{"compound": "adsorbed layer of C atoms on Si-terminated NbSi2(10-12)", "system": "slab cell with a surface area of 1.53 nm²", "method": "r2SCAN+rVV10//rev-vdW-DF2", "remark": "not checked against measurements; the surface itself rearranges; at best metastable in rev-vdW-DF2", "mean formation energy per adsorbate (5.9 per nm², against CH4(g) and H2(g)) [eV]": 2.32, "mean formation energy per adsorbate (8.5 per nm², against CH4(g) and H2(g)) [eV]": 2.35}
{"compound": "an adlayer of atomic Si on Pt(111)", "system": "1.29 nm² cell", "method": "r2SCAN+rVV10//rev-vdW-DF2", "remark": "the surface itself rearranges", "mean formation energy per adsorbate (11.7 per nm², against SiH4(g) and H2(g)) [eV]": -1.07, "mean formation energy per adsorbate (14.8 per nm², against SiH4(g) and H2(g)) [eV]": -0.90}
{"compound": "ruthenium (0001) surface with adsorbed C2H5", "system": "slab cell with a surface area of 1.02 nm²", "method": "rev-vdW-DF2", "mean formation energy per adsorbate (7.9 per nm², against CH4(g) and H2(g)) [eV]": 1.20, "mean formation energy per adsorbate (8.8 per nm², against CH4(g) and H2(g)) [eV]": 1.44}
{"compound": "IrSi(011) (axes b < a < c), Si-terminated, with an atomic O adlayer", "system": "slab cell with a surface area of 1.57 nm²", "method": "r2SCAN+rVV10//rev-vdW-DF2", "remark": "not checked against measurements; the surface itself rearranges", "mean formation energy per adsorbate (7.6 per nm², against O2(g)) [eV]": -2.66, "mean formation energy per adsorbate (10.2 per nm², against O2(g)) [eV]": -2.61}
{"compound": "an adlayer of atomic Si on Si/Ti-terminated C54-TiSi2(131) (axes a < b < c)", "system": "1.11 nm² cell", "method": "RPBE//rev-vdW-DF2", "remark": "not checked against measurements", "mean formation energy per adsorbate (17.2 per nm², against SiH4(g) and H2(g)) [eV]": 0.07}
{"compound": "(CH3)3CN* on Si-terminated tetragonal WSi2(112)", "system": "slab cell with a surface area of 1.24 nm²", "method": "RPBE//rev-vdW-DF2", "remark": "not checked against measurements; the surface itself rearranges; may be far too high, as forms that rebuild the surface were set aside", "mean formation energy per adsorbate (4.8 per nm², against CH4(g), NH3(g) and H2(g)) [eV]": 5.22}
{"compound": "CH3O-covered N-terminated ε-TaN(10-11) surface", "system": "slab cell with a surface area of 1.12 nm²", "method": "r2SCAN+rVV10//rev-vdW-DF2", "remark": "not checked against measurements", "mean formation energy per adsorbate (0.9 per nm², against CH4(g), H2O(g) and H2(g)) [eV]": -1.23, "mean formation energy per adsorbate (1.8 per nm², against CH4(g), H2O(g) and H2(g)) [eV]": -1.22, "mean formation energy per adsorbate (3.6 per nm², against CH4(g), H2O(g) and H2(g)) [eV]": -1.20, "mean formation energy per adsorbate (5.4 per nm², against CH4(g), H2O(g) and H2(g)) [eV]": -1.04, "mean formation energy per adsorbate (6.3 per nm², against CH4(g), H2O(g) and H2(g)) [eV]": -0.95, "mean formation energy per adsorbate (7.1 per nm², against CH4(g), H2O(g) and H2(g)) [eV]": -0.86}
{"compound": "cobalt (0001) surface with adsorbed C2H5", "system": "slab cell with a surface area of 0.85 nm²", "method": "optB88-vdW//rev-vdW-DF2", "remark": "not checked against measurements; a forced packing, past saturation", "mean formation energy per adsorbate (10.6 per nm², against CH4(g) and H2(g)) [eV]": 2.24}
{"compound": "adsorbed SiH on the Ni/Si-terminated (111) surface of NiSi", "system": "slab cell with a surface area of 1.16 nm²", "method": "RPBE//rev-vdW-DF2", "remark": "not checked against measurements; the surface itself rearranges", "mean formation energy per adsorbate (11.2 per nm², against SiH4(g) and H2(g)) [eV]": -0.02}
{"compound": "an adlayer of atomic Al on Mo(321)", "system": "1.11 nm² cell", "method": "r2SCAN+rVV10//rev-vdW-DF2", "remark": "not checked against measurements; lies above a mixture of thinner and denser layers in rev-vdW-DF2", "mean formation energy per adsorbate (3.6 per nm², against Al(s)) [eV]": -1.49, "mean formation energy per adsorbate (7.2 per nm², against Al(s)) [eV]": -1.38, "mean formation energy per adsorbate (9.0 per nm², against Al(s)) [eV]": -1.29, "mean formation energy per adsorbate (11.7 per nm², against Al(s)) [eV]": -1.13, "mean formation energy per adsorbate (12.6 per nm², against Al(s)) [eV]": -1.06, "mean formation energy per adsorbate (14.4 per nm², against Al(s)) [eV]": -0.94}
{"compound": "adlayer of atomic Si on Si-terminated TiSi(210) (axes b < c < a)", "system": "slab cell with a surface area of 0.97 nm²", "method": "r2SCAN+rVV10//rev-vdW-DF2", "remark": "not checked against measurements", "mean formation energy per adsorbate (1.0 per nm², against SiH4(g) and H2(g)) [eV]": 0.13, "mean formation energy per adsorbate (14.4 per nm², against SiH4(g) and H2(g)) [eV]": -0.19, "mean formation energy per adsorbate (15.4 per nm², against SiH4(g) and H2(g)) [eV]": -0.15, "mean formation energy per adsorbate (16.4 per nm², against SiH4(g) and H2(g)) [eV]": -0.09}
{"compound": "rhodium (211) surface with adsorbed SiH3", "system": "slab cell with a surface area of 1.07 nm²", "method": "RPBE//rev-vdW-DF2", "remark": "at best metastable in rev-vdW-DF2", "mean formation energy per adsorbate (0.9 per nm², against SiH4(g) and H2(g)) [eV]": -1.90}
{"compound": "CH3C adlayer on the Si-terminated NiSi2(111) surface", "system": "slab cell with a surface area of 1.15 nm²", "method": "r2SCAN+rVV10//rev-vdW-DF2", "remark": "not checked against measurements", "mean formation energy per adsorbate (0.9 per nm², against CH4(g) and H2(g)) [eV]": 2.86}
{"compound": "adsorbed CH on the Si/Ti-terminated (0001) surface of Ti5Si3", "system": "slab cell with a surface area of 1.44 nm²", "method": "RPBE//rev-vdW-DF2", "remark": "not checked against measurements; its magnetic state may differ from rev-vdW-DF2's", "mean formation energy per adsorbate (2.1 per nm², against CH4(g) and H2(g)) [eV]": 0.76}
{"compound": "adsorbed CH on the Al/Ir-terminated (110) surface of IrAl", "system": "slab cell with a surface area of 1.02 nm²", "method": "optB88-vdW//rev-vdW-DF2", "remark": "not checked against measurements", "mean formation energy per adsorbate (1.0 per nm², against CH4(g) and H2(g)) [eV]": 1.54, "mean formation energy per adsorbate (3.9 per nm², against CH4(g) and H2(g)) [eV]": 1.64, "mean formation energy per adsorbate (5.9 per nm², against CH4(g) and H2(g)) [eV]": 1.72, "mean formation energy per adsorbate (11.7 per nm², against CH4(g) and H2(g)) [eV]": 2.14}
{"compound": "CHC* on Ni-terminated δ-Ni2Si(100) (b < a < c)", "system": "slab cell with a surface area of 1.05 nm²", "method": "optB88-vdW//rev-vdW-DF2", "remark": "not checked against measurements; the surface itself rearranges", "mean formation energy per adsorbate (8.6 per nm², against CH4(g) and H2(g)) [eV]": 3.65}
{"compound": "an adlayer of C2H5 on Al-terminated Al3Ta(110)", "system": "1.4 nm² cell", "method": "r2SCAN+rVV10//rev-vdW-DF2", "remark": "not checked against measurements; the surface itself rearranges; at best metastable in rev-vdW-DF2; may be far too high, as forms that rebuild the surface were set aside", "mean formation energy per adsorbate (9.3 per nm², against CH4(g) and H2(g)) [eV]": 2.01}
{"compound": "CHC* on Si-terminated tetragonal MoSi2(112)", "system": "slab cell with a surface area of 1.24 nm²", "method": "rev-vdW-DF2", "remark": "not checked against measurements; the surface itself rearranges; at best metastable in rev-vdW-DF2; a forced packing, past saturation; may be far too high, as forms that rebuild the surface were set aside", "mean formation energy per adsorbate (14.5 per nm², against CH4(g) and H2(g)) [eV]": 4.16}
{"compound": "an adlayer of HCOO on Ir(211)", "system": "1.09 nm² cell", "method": "rev-vdW-DF2", "mean formation energy per adsorbate (8.2 per nm², against H2O(g), CH4(g) and H2(g)) [eV]": 1.33, "mean formation energy per adsorbate (9.1 per nm², against H2O(g), CH4(g) and H2(g)) [eV]": 1.53, "mean formation energy per adsorbate (11.0 per nm², against H2O(g), CH4(g) and H2(g)) [eV]": 1.88}
{"compound": "NH overlayer on ZrSi2(021) (Si termination, c < a < b)", "system": "slab cell with a surface area of 0.92 nm²", "method": "r2SCAN+rVV10//rev-vdW-DF2", "remark": "not checked against measurements; the surface itself rearranges; at best metastable in rev-vdW-DF2; may be far too high, as forms that rebuild the surface were set aside", "mean formation energy per adsorbate (17.5 per nm², against NH3(g) and H2(g)) [eV]": -0.24}
{"compound": "N/Ti-terminated TiN(100) with an adlayer of C atoms", "system": "slab cell with a surface area of 1.07 nm²", "method": "optB88-vdW//rev-vdW-DF2", "remark": "not checked against measurements", "mean formation energy per adsorbate (0.9 per nm², against CH4(g) and H2(g)) [eV]": 3.16, "mean formation energy per adsorbate (3.7 per nm², against CH4(g) and H2(g)) [eV]": 3.22}
{"compound": "adlayer of RuCp on Ru/Si-terminated CsCl-type RuSi(110)", "system": "slab cell with a surface area of 1.7 nm²", "method": "RPBE//rev-vdW-DF2", "remark": "not checked against measurements; a forced packing, past saturation", "mean formation energy per adsorbate (4.7 per nm², against Ru(s), CH4(g) and H2(g)) [eV]": 7.80}
{"compound": "an adlayer of CH3C on Mo/N-terminated β-Mo2N(001)", "system": "1.08 nm² cell", "method": "rev-vdW-DF2", "remark": "not checked against measurements; a forced packing, past saturation", "mean formation energy per adsorbate (10.2 per nm², against CH4(g) and H2(g)) [eV]": 2.24}
{"compound": "adlayer of MeCp on Hf/N-terminated HfN(100)", "system": "slab cell with a surface area of 1.54 nm²", "method": "RPBE//rev-vdW-DF2", "remark": "not checked against measurements; the program warned about an electronic state", "mean formation energy per adsorbate (3.9 per nm², against CH4(g) and H2(g)) [eV]": 7.25, "mean formation energy per adsorbate (4.5 per nm², against CH4(g) and H2(g)) [eV]": 7.56}
{"compound": "adlayer of MoCp on Si-terminated Mo3Si(110)", "system": "slab cell with a surface area of 2.03 nm²", "method": "RPBE//rev-vdW-DF2", "remark": "not checked against measurements; lies above a mixture of thinner and denser layers in rev-vdW-DF2", "mean formation energy per adsorbate (2.5 per nm², against Mo(s), CH4(g) and H2(g)) [eV]": 5.90}
{"compound": "adlayer of acac on Sc/Si-terminated ScSi(010) (axes c < a < b)", "system": "1.6 nm² cell, acac: acetylacetonate", "method": "optB88-vdW//rev-vdW-DF2", "remark": "not checked against measurements; lies above a mixture of thinner and denser layers in rev-vdW-DF2", "mean formation energy per adsorbate (1.3 per nm², against CH4(g), H2O(g) and H2(g)) [eV]": 1.85, "mean formation energy per adsorbate (1.9 per nm², against CH4(g), H2O(g) and H2(g)) [eV]": 1.77}
{"compound": "adsorbed NH on the Al/Ni-terminated (110) surface of NiAl", "system": "slab cell with a surface area of 0.94 nm²", "method": "r2SCAN+rVV10//rev-vdW-DF2", "remark": "not checked against measurements; lies above a mixture of thinner and denser layers in rev-vdW-DF2", "mean formation energy per adsorbate (4.3 per nm², against NH3(g) and H2(g)) [eV]": -0.46}
{"compound": "an adlayer of SiF on Co/Si-terminated CoSi(100)", "system": "1.17 nm² cell", "method": "RPBE//rev-vdW-DF2", "remark": "not checked against measurements; lies above a mixture of thinner and denser layers in rev-vdW-DF2", "mean formation energy per adsorbate (13.7 per nm², against HF(g), SiH4(g) and H2(g)) [eV]": -0.79}
{"compound": "atomic I adlayer on Si-terminated HfSi(210) (b < c < a)", "system": "slab cell with a surface area of 1.07 nm²", "method": "rev-vdW-DF2", "remark": "not checked against measurements", "mean formation energy per adsorbate (0.9 per nm², against I2(g)) [eV]": -1.82, "mean formation energy per adsorbate (1.9 per nm², against I2(g)) [eV]": -1.82, "mean formation energy per adsorbate (2.8 per nm², against I2(g)) [eV]": -1.82, "mean formation energy per adsorbate (3.7 per nm², against I2(g)) [eV]": -1.83, "mean formation energy per adsorbate (4.7 per nm², against I2(g)) [eV]": -1.75, "mean formation energy per adsorbate (5.6 per nm², against I2(g)) [eV]": -1.72}
{"compound": "an adlayer of Cp on Al/Sc-terminated Al3Sc(111)", "system": "2.03 nm² cell", "method": "RPBE//rev-vdW-DF2", "remark": "not checked against measurements; the surface itself rearranges", "mean formation energy per adsorbate (3.0 per nm², against CH4(g) and H2(g)) [eV]": 6.20, "mean formation energy per adsorbate (3.4 per nm², against CH4(g) and H2(g)) [eV]": 6.27}
{"compound": "adlayer of atomic H on Al/Cu-terminated θ-CuAl2(101)", "system": "slab cell with a surface area of 1.41 nm²", "method": "optB88-vdW//rev-vdW-DF2", "remark": "not checked against measurements; the surface itself rearranges", "mean formation energy per adsorbate (14.9 per nm², against H2(g)) [eV]": -0.12, "mean formation energy per adsorbate (17.1 per nm², against H2(g)) [eV]": -0.07, "mean formation energy per adsorbate (23.4 per nm², against H2(g)) [eV]": 0.00}
{"compound": "an adlayer of atomic Si on Si-terminated Mo5Si3(110)", "system": "1.01 nm² cell", "method": "RPBE//rev-vdW-DF2", "remark": "not checked against measurements; lies above a mixture of thinner and denser layers in rev-vdW-DF2", "mean formation energy per adsorbate (9.9 per nm², against SiH4(g) and H2(g)) [eV]": 0.01}